{"compound": "thermal ALD of TiSi2 on Si/Ti-terminated C54-TiSi2(131) (axes a < b < c) from Ti(N(CH3)2)3Cp, then SiH3N(CH3)2", "system": "doses: 10 Pa for 2 s then 100 Pa for 10 s, with 5 s purges", "method": "a mean-field microkinetic model on rev-vdW-DF2 (worse than guessing on published processes)", "remark": "this model missed its lab check; the precursor already loosens a ligand as it lands; the model has no sink for the precursor's carbon, so any that stays limits growth; saturation is unsure, as dense layers rebuild the surface; no growth of TiSi2, with solid SiC favoured; that may be false, as this functional puts deposition too far uphill", "net Si growth per cycle (400 °C) [atoms/nm²]": 0.00, "net Ti growth per cycle (400 °C) [atoms/nm²]": 0.00}